crystal & case & method & remark & result \\
\hline
anatase cell of 8 TiO₂ units with 1 of its titanium atoms replaced by hafnium & monoclinic Cm-phase film, (101) orientation, biaxial strain of -2% & r2SCAN+rVV10 & not checked against measurements & theoretical electronic band gap 2.6 eV \\
neodymium-doped HfO₂ in the polar Pca2_1 phase, Nd on 6.25% of cation sites with compensating V_O on 1.56% of O sites & zero stress, one Hf₃₀Nd₂O₆₃ SQS supercell, coherent switching, oxygen moving across the cation planes, Pbcm pathway & HSE06 on r2SCAN+rVV10 geometries & 4f levels left out & theoretical electronic band gap (at the transition state) 4.9 eV \\
zinc blende ZnO with In on 4.17% of the cation sites and compensating vacancies on 2.08% of the cation sites & stress-free, one quasi-random Zn45In2O48 cell & r2SCAN+rVV10 & the same calculation in HSE06 missed its lab check & theoretical electronic band gap (counting any defect levels) 0.9 eV \\
wurtzite AlN with In on 16.7% of the cation sites & (0001) film at +2% biaxial strain, one quasi-random Al40In8N48 cell, uniform polarization reversal through the layered hexagonal structure & HSE06 on r2SCAN+rVV10 geometries & - & theoretical electronic band gap (at the transition state) 3.6 eV \\
monoclinic P21/c HfO₂ with 3.12% cation-site Ba doping and 1.56% of O sites vacant for charge compensation & in-plane lattice fixed to the polar phase's (111) plane at +1% biaxial strain, most stable orientation of this phase, one Hf₃₁BaO₆₃ special quasirandom structure & DFT (r2SCAN) & not checked against measurements & theoretical electronic band gap (counting any defect levels) 4.5 eV \\
wurtzite GaN doped with 25% Sc on the cation sites & (0001)-oriented film at -1% epitaxial strain, biaxial, one Ga₃₆Sc₁₂N₄₈ special quasirandom structure, uniform switching through the hexagonal layered (h-BN-type) phase & HSE06 on r2SCAN+rVV10 geometries & - & theoretical electronic band gap (at the transition state) 3.4 eV \\
perovskite SrTiO3 & (111) film clamped to the lattice of LaNiO3, space group C2/m & DD-PBE0 on r2SCAN+rVV10 geometries & not checked against measurements & theoretical electronic band gap 3.4 eV \\
wurtzite Al₀.₆₇Sc₀.₃₃N doped with 16.7% La on the cation sites & (0001)-oriented film at 0% epitaxial strain, biaxial, one Al₂₄Sc₁₆La₈N₄₈ special quasirandom structure, uniform switching through the hexagonal layered (h-BN-type) phase & HSE06 on r2SCAN+rVV10 geometries & - & theoretical electronic band gap (at the transition state) 2.1 eV \\
wurtzite GaN doped with 8.33% Y on the cation sites & (0001)-oriented film at -1% epitaxial strain, biaxial, one Ga₄₄Y₄N₄₈ special quasirandom structure, uniform switching through the hexagonal layered (h-BN-type) phase & HSE06 on r2SCAN+rVV10 geometries & - & theoretical electronic band gap (at the transition state) 3.2 eV \\
monoclinic P21/c Hf₀.₅Zr₀.₅O₂ with 3.12% cation-site Zn doping and 1.56% of O sites vacant for charge compensation & in-plane lattice fixed to the polar phase's (111) plane at 0% biaxial strain, most stable orientation of this phase, one Zr₁₆Hf₁₅ZnO₆₃ special quasirandom structure & DFT (r2SCAN) & not checked against measurements; the monoclinic phase is strongly distorted & theoretical electronic band gap (counting any defect levels) 4.3 eV \\
polar orthorhombic (Pca21) HfO2 & (111) film at +3% biaxial strain, uniform polarization reversal through the tetragonal structure & HSE06 on r2SCAN+rVV10 geometries & the tetragonal structure is no minimum here, so the path may pass by others & theoretical electronic band gap (at the transition state) 6.4 eV \\
polar orthorhombic (Pca21) ZrO₂ with Ti on 12.5% of the cation sites & no applied stress, one SQS realization with cell contents Zr₂₈Ti₄O₆₄ & HSE06 on r2SCAN+rVV10 geometries & not checked against measurements & theoretical electronic band gap (counting any defect levels) 4.6 eV \\
monoclinic P21/c Hf₀.₅Zr₀.₅O₂ with 3.12% cation-site Sr doping and 1.56% of O sites vacant for charge compensation & in-plane lattice fixed to the polar phase's (111) plane at +3% biaxial strain, most stable orientation of this phase, one Zr₁₆Hf₁₅SrO₆₃ special quasirandom structure & DFT (LDA) & not checked against measurements & theoretical electronic band gap (counting any defect levels) 3.6 eV \\
wurtzite Al0.67Sc0.33N with Be on 4.17% of the cation sites and O on 4.17% of the anion sites & stress-free, one quasi-random Al30Sc16Be2N46O2 cell & DFT (r2SCAN) & the same calculation in HSE06 missed its lab check & theoretical electronic band gap (counting any defect levels) 3.7 eV \\
anatase cell of 8 TiO₂ units in which boron replaces 1 of the titanium atoms and fluorine replaces 1 of the oxygen atoms & most stable arrangement identified, P1 cell fully relaxed at 0 GPa & r2SCAN+rVV10 & not checked against measurements & theoretical electronic band gap 2.6 eV \\
t-Hf₀.₅Zr₀.₅O₂ (space group P42/nmc) with 12.5% Nb on the cation sublattice and 3.12% compensating cation vacancies per cation site & no applied stress, one SQS realization with cell contents Zr₁₄Hf₁₃Nb₄O₆₄ & HSE06 on r2SCAN+rVV10 geometries & not checked against measurements; the tetragonal cell is distorted, and is tetragonal only on average & theoretical electronic band gap (counting any defect levels) 4.6 eV \\
rutile TiO2 with 2 Y for Ti and 2 interstitial Li in 8 formula units & lowest arrangement found, stress-free, space group Ima2 & DD-PBE0 on r2SCAN+rVV10 geometries & not checked against measurements & theoretical electronic band gap 4.3 eV \\
(Al, Mo) co-doped monoclinic ZrO₂ (P21/c) with 12.5% Al and 6.25% Mo on the cation sites & no applied stress, one SQS realization with cell contents Zr₂₆Al₄Mo₂O₆₄ & DFT (LDA) & not checked against measurements & theoretical electronic band gap (counting any defect levels) 1.9 eV \\
monoclinic (P21/c) HfO2 with Sc on 3.12% of the cation sites and Ta on 3.12% of the cation sites & stress-free, one quasi-random Hf30ScTaO64 cell & HSE06 on r2SCAN+rVV10 geometries & not checked against measurements & theoretical electronic band gap (counting any defect levels) 5.2 eV \\
wurtzite GaN doped with Si (18.8% of cation sites), charge-compensated by cation vacancies (6.25% of cation sites) & no applied stress, one SQS realization with cell contents Ga₃₆Si₉N₄₈ & r2SCAN+rVV10 & the same calculation in HSE06 missed its lab check & theoretical electronic band gap (counting any defect levels) 2.1 eV \\
Hf₀.₅Zr₀.₅O₂ + 6.25 at.% Sc (cation basis), orthorhombic Pbca, antipolar, with 1.56% of O sites empty to balance the dopant charge & in-plane lattice fixed to the polar phase's (111) plane at +1% biaxial strain, most stable orientation of this phase, one Hf₁₅Zr₁₅Sc₂O₆₃ special quasirandom structure & HSE06 on r2SCAN+rVV10 geometries & not checked against measurements & theoretical electronic band gap (counting any defect levels) 5.2 eV \\
monoclinic (P21/c) ZrO2 with Ga on 6.25% of the cation sites and Nb on 6.25% of the cation sites & stress-free, one quasi-random Zr28Ga2Nb2O64 cell & r2SCAN+rVV10 & not checked against measurements & theoretical electronic band gap (counting any defect levels) 3.5 eV \\
wurtzite AlN doped with 33.3% In on the cation sites & (0001) film, +3% epitaxial strain, one Al₃₂In₁₆N₄₈ SQS supercell & DFT (LDA) & the same calculation in HSE06 missed its lab check & theoretical electronic band gap (counting any defect levels) 1.9 eV \\
antipolar o-HfO₂ (Pbca) with Si substituted at 6.25% of the cation sites & in-plane lattice fixed to the polar phase's (001) plane at -3% biaxial strain, most stable orientation of this phase, one Hf₃₀Si₂O₆₄ special quasirandom structure & DFT (LDA) & not checked against measurements & theoretical electronic band gap (counting any defect levels) 3.8 eV \\
HfO₂ + 9.38 at.% Ca (cation basis), orthorhombic Pbca, antipolar, with 4.69% of O sites empty to balance the dopant charge & no applied stress, one SQS realization with cell contents Hf₂₉Ca₃O₆₁ & DFT (r2SCAN) & not checked against measurements & theoretical electronic band gap (counting any defect levels) 4.6 eV \\
Ti-substituted HfO₂ (monoclinic, P21/c) with a Ti cation fraction of 6.25% & in-plane lattice fixed to the polar phase's (111) plane at -1% biaxial strain, most stable orientation of this phase, one Hf₃₀Ti₂O₆₄ special quasirandom structure & HSE06 on r2SCAN+rVV10 geometries & not checked against measurements; the monoclinic phase is strongly distorted & theoretical electronic band gap (counting any defect levels) 5.0 eV \\
polar orthorhombic HfO₂ containing Zr on 25% of the cation sites in a planar arrangement, adjacent cation planes normal to the b axis being filled in turn & free of stress, Hf₂₄Zr₈O₆₄ per cell, easiest unconstrained route found for 180° polarization switching in 32 formula units & HSE06 on r2SCAN+rVV10 geometries & - & theoretical electronic band gap (at the transition state) 5.8 eV \\
polar orthorhombic (Pca21) HfO₂ with Ti on 9.38% of the cation sites & no applied stress, one SQS realization with cell contents Hf₂₉Ti₃O₆₄ & HSE06 on r2SCAN+rVV10 geometries & not checked against measurements & theoretical electronic band gap (counting any defect levels) 4.7 eV \\
tetragonal (P42/nmc) HfO2 with Zr on 75% of the cation sites, with the dopants filling adjacent cation planes in turn, normal to the polar phase's b axis & stress-free, Zr24Hf8O64 cell & DFT (LDA) & - & theoretical electronic band gap (counting any defect levels) 4.0 eV \\
(Al, Nb) co-doped monoclinic Hf₀.₅Zr₀.₅O₂ (P21/c) with 12.5% Al and 12.5% Nb on the cation sites & no applied stress, one SQS realization with cell contents Hf₁₂Zr₁₂Al₄Nb₄O₆₄ & hybrid DFT (HSE06) & not checked against measurements & theoretical electronic band gap (counting any defect levels) 4.6 eV \\
vacancy-compensated layered hexagonal Al₀.₇₅Sc₀.₂₅N (buckling fixed at zero, 12.5 cation% Ca, 4.17% of N sites vacant) & no applied stress, one SQS realization with cell contents Al₃₀Sc₁₂Ca₆N₄₆ & DFT (r2SCAN) & the same calculation in HSE06 missed its lab check; an electronic state is unsure & theoretical electronic band gap (counting any defect levels) 0.2 eV \\
antipolar orthorhombic (Pbca) HfO2 with Mg on 3.12% of the cation sites and compensating vacancies on 1.56% of the O sites & clamped to the polar phase's (111) plane at -1% biaxial strain, in its own lowest orientation, one quasi-random Hf31MgO63 cell & DFT (LDA) & not checked against measurements & theoretical electronic band gap (counting any defect levels) 3.9 eV \\